r²SCAN run on Sr5Pd2In in I4/mcm, (110) surface, ending in Sr4Pd2 over Pd and, on the other side, ending in Pd over 2 Sr finished: mean surface energy = 0.68 J/m², mean tensile surface stress averaged over directions = 0.1 N/m
r²SCAN run on Y3Sc3NiTe2 in P-62m, (11-20) facet, outermost layer Sc, subsurface 2 Y and NiTe2 and, on the other side, outermost layer Y, subsurface 2 Sc finished: mean surface energy = 0.96 J/m², mean tensile surface stress averaged over directions = 0.3 N/m
r²SCAN run on Y3MgAgAu2Ga2 in Amm2, (011) surface, ending in YAg over Ga and, on the other side, ending in Ga over Au finished: mean surface energy = 1.29 J/m², mean tensile surface stress averaged over directions = 1.0 N/m
r²SCAN run on MgRh2SnO6 in R3, (0001) surface, ending in Rh over 3 O and Mg and, on the other side, ending in Sn over 3 O finished: mean surface energy = 1.80 J/m², mean tensile surface stress averaged over directions = 0.3 N/m
r²SCAN run on LaSi2P6 in Cmc21, (110) surface, ending in 2 P over SiP2 and, on the other side, ending in P over 2 P finished: mean surface energy = 0.90 J/m², empty surface states below conduction bottom = 0.91 eV, mean tensile surface stress averaged over directions = 1.1 N/m
r²SCAN run on terbium dialuminide (TbAl2) in Fd-3m, (110) facet, outermost layer TbAl, subsurface Al and, on the other side, outermost layer Al, subsurface TbAl finished: mean surface energy = 1.51 J/m², mean tensile surface stress averaged over directions = 1.0 N/m
r²SCAN run on laffittite (AgHgAsS3), (111) facet, outermost layer S, subsurface Ag and, on the other side, outermost layer As, subsurface AsS finished: mean surface energy = 0.36 J/m², mean tensile surface stress averaged over directions = 0.0 N/m
r²SCAN run on ruthenium monoboride (RuB) in P-6m2, (0001) facet, outermost layer Ru, subsurface B and, on the other side, outermost layer B, subsurface Ru finished: mean surface energy = 4.09 J/m², mean tensile surface stress averaged over directions = -0.5 N/m